formula; system; theory; remark; result
unfunctionalized RuO2(110); ordered monolayer of the thiol C18H38S (R-SH → RS* + H*, R = octadecyl, H* on a surface anion); r²SCAN+rVV10 on rev-vdW-DF2 geometries; "not checked against measurements; r2SCAN+rVV10's magnetism here may be an artefact; a small difference, which magnifies errors; at one density or more, without spin, though the layer may be magnetic"; "reaction energy per added molecule (on going from 2.55 to 3.40 per nm², negative if favourable) -2.9 eV; reaction energy per added molecule (on going from 3.40 to 5.10 per nm², negative if favourable) -2.7 eV"
Pt(111) (clean surface); ordered monolayer of the sulfonic acid C6H6O3S (R-SO3H → RSO3* + ½ H2, R = phenyl); optB88-vdW on rev-vdW-DF2 geometries; "not checked against measurements; a small difference, which magnifies errors; at one density or more, includes a rearrangement of the surface"; "reaction energy per added molecule (on going from 3.75 to 4.28 per nm², negative if favourable) -1.5 eV; reaction energy per added molecule (on going from 4.28 to 5.00 per nm², negative if favourable) -1.5 eV"